First-principles data

Compound  Space group  System  Theory  Remark  Result
BaCu2Al3  P6/mmm, No. 191  neutral Cu antisite on the Al site, 36-site supercell, all Δμ = 0 relative to the elemental phases  PBEsol  -  ΔEf 0.6 eV
NaCaIrH6  F-43m, No. 216  neutral Ir vacancy defect, 72-atom host supercell  r2SCAN  -  average outward breathing displacement of the defect's nearest neighbours -0.602 Å; largest host-atom relaxation distance 0.602 Å
La4Ti2N4TeS3  Amm2, No. 38  -  HSE06  -  enthalpy of formation -1.9 eV per atom
InGa3AlN5  Imm2, No. 44  neutral Al vacancy defect, 50-atom host supercell  HISS  -  calculated ε(lowest unoccupied) − ε(highest occupied) 0.813 eV; total spin moment per cell 3 μ_B; largest atomic spin magnetic moment 0.659 μ_B
RbBr2Cl (010) surface  Cm, No. 8  slab thickness = 12.8 Å  r2SCAN  -  valence band maximum below the vacuum level 6.7 eV
MgCdZn6O8  Pm, No. 6  S-for-O substitution (site 5 of 8), 1 in every 16 substituted  r2SCAN  -  a-axis lattice constant 5.735 Å; lattice parameter b 3.316 Å; c-axis length 10.69 Å; average nearest-neighbor distance at the 4-coordinate dopant site 2.300 Å; ΔV/V (per-atom volumes) 3.293 %
Ni7Zn  Fm-3m  Pt substituting for Ni (next to 12 Ni), 1 in 28  BEEF-vdW  doubtful  total spin moment per cell 13.26 μ_B
Pd5Zn  P-62m  (10-10) surface, 16.3 Å film  r2SCAN  -  work function φ 4.7 eV
TaSn3S8  P2/m  Cl substituting for S (site 1 of 4), 1 in 16  optB88-vdW  -  average DOS within approximately ±0.4 eV of the Fermi level 0.293 states/eV per atom
MnP-type tungsten phosphide  -  Cd-for-W substitution, 1 in every 16 substituted  OFR2  doubtful: it includes the strain energy of another functional's geometry  substitution energy 2.3 eV
CuPtSb (110) surface  F-43m, No. 216  slab thickness = 12.9 Å  HSE06  -  calculated Eg 0.0 eV
LaFeO3  Imma  neutral Fe vacancy, 40-atom cell  r2SCAN  -  average outward breathing displacement of the defect's nearest neighbours 0.180 Å; largest host-atom relaxation distance 0.209 Å
BaSrPdAl (11-20) surface  R3m, No. 160  slab thickness = 6.6 Å  PBEsol  -  γ_surf 0.6 J/m2
SrAu6Ge (10-10) surface  R-3m, No. 166  slab thickness = 9.9 Å  WC  -  average DOS within approximately ±0.2 eV of the Fermi level 0.319 states/eV per atom
Zr2IrPtSi2  Pmn21, No. 31  -  r2SCAN  -  a-axis lattice constant 3.921 Å; lattice parameter b 6.612 Å; c-axis length 7.484 Å
Co5Pd (10-10) surface  P-3m1, No. 164  slab thickness = 8.8 Å  HISS  doubtful: it includes the strain energy of another functional's geometry  γ_surf 1.6 J/m2
MgCd2Hg2Se5 (100) surface  I-4m2, No. 119  slab thickness = 8.6 Å  r2SCAN  -  γ_surf 0.3 J/m2
Ca4Cd2AsPSb2  Cm  -  PBEsol  -  volume per atom 27 Å³ per atom
cubic perovskite potassium vanadium trifluoride  -  neutral vanadium vacancy defect, 40-site supercell, all Δμ = 0 relative to the elemental phases  vdW-DF-cx  not the ground state; doubtful: it includes the strain energy of another functional's geometry  ΔEf -1.6 eV
MgLaCuGa  F-43m, No. 216  neutral La antisite on the Mg site, 32-site supercell, all Δμ = 0 relative to the elemental phases  optPBE-vdW  doubtful: it includes the strain energy of another functional's geometry  ΔEf 0.8 eV
Ni2FeTaO6  R3, No. 146  -  r2SCAN+rVV10  -  largest atomic spin magnetic moment 3.958 μ_B
BaBi2O4  R-3m  sheet, 2 layers  rVV10  -  hole conductivity effective mass (directional harmonic mean) 0.743 m_e
ZrNi4In  F-43m, No. 216  Pd-for-Ni substitution, 1 in every 16 substituted  MACE-MPA-0 (machine-learned potential)  -  substitution energy 0.0 eV
CuInO3 (11-20) surface  R3m, No. 160  slab thickness = 5.1 Å  r2SCAN  -  mean NN distance 1.892 Å; height difference between the highest and lowest nuclei in the film 3.525 Å; minimum nearest-neighbour distance 1.791 Å
YbMgSn  P31m, No. 157  neutral Yb vacancy defect, 27-site supercell, all Δμ = 0 relative to the elemental phases  SCAN  doubtful: it includes the strain energy of another functional's geometry  ΔEf 2.9 eV
Sn2S3Te  P1, No. 1  As-for-Te substitution (site 1 of 2), 1 in every 4 substituted  rVV10  -  average DOS within approximately ±0.4 eV of the Fermi level 0.212 states/eV per atom
LuAgTe2  P-421m  (100) surface, 3.4 Å film  HSE06+BSE  doubtful  ground-state direct-exciton binding energy 1.095 eV; E_opt (first bright exciton) 1.080 eV
chalcopyrite CuBSe2 (110) surface  I-42d, No. 122  slab thickness = 7.4 Å  HSE06  -  valence band maximum below the vacuum level 5.8 eV
La5Rh2Bi  Fmmm, No. 69  neutral Bi self-interstitial, 32-site supercell, all Δμ = 0 relative to the elemental phases  r2SCAN+D3(BJ)-ATM  -  ΔEf -0.8 eV
vanadium dioxide(R)  -  (110) face, slab thickness = 6.4 Å  PBEsol+DMFT  -  maximum PM-phase persistent d-shell moment 0.727 μ_B; maximum instantaneous local moment of a d shell 1.624 μ_B; quasi-particle mass in units of the bare band mass 2.423
La3N2S  P-3m1  neutral N vacancy, 24-atom cell, from the pure elements  r2SCAN  -  ΔEf 3.8 eV
Y4TeS4  P-1, No. 2  -  BEEF-vdW  -  average DOS within approximately ±0.4 eV of the Fermi level 0.394 states/eV per atom